First-principles data

- monoclinic HfO2 (space group P21/c), Rh on Hf's site, charge +1, spin 1, about C1 symmetry, nucleus: O with 1 Rh at 2.09 Å and 3 Hf at 2.17 to 2.30 Å, 2.09 Å from the atom with the most spin: PBEsol on HSE06 geometries isotropic hyperfine interaction with the oxygen-17 nucleus -1.82 MHz, A_dip(¹⁷O) (A∥ = A_iso + 2A_dip) -2.57 MHz, nuclear quadrupole coupling constant of ¹⁷O -4.00 MHz, spin density integrated over the atom's Voronoi cell 0.024 electrons
- Ru (space group P63/mmc), Si-N pair (Si on Ru's site and interstitial N), 96-site supercell: r²SCAN (remark: not checked against measurements; the interaction reaches far, so further shells and periodic images may matter) binding energy (most stable structure identified, positive for attraction and negative for repulsion) 0.495 eV
- 4H-silicon carbide, O_C–Sc_Si pair, on the hexagonal site of C and the quasi-cubic site of Si, net spin 0 μB at charge +1 and 1 μB at charge 0: DD-r2SCAN (remark: from an extrapolated curve; such values missed their lab check) relaxation energy in charge state 0, from the equilibrium geometry of charge state +1 1.07 eV, S (q = 0, from the q = +1 geometry) 25
- monoclinic zirconium dioxide (space group No. 14), vanadium substitutional on zirconium, charge +2, spin 1/2, about C1 symmetry, nucleus: O with 3 Zr at 2.15 to 2.22 Å and 1 O at 2.42 Å, with the most spin: DD-PBE0 on HSE06 geometries (remark: a lower, rearranged state exists) isotropic hyperfine interaction with the oxygen-17 nucleus -45.1 MHz, A_dip(¹⁷O) (A∥ = A_iso + 2A_dip) -116 MHz, nuclear quadrupole coupling constant of ¹⁷O -12.3 MHz, spin density integrated over the atom's Voronoi cell 0.750 electrons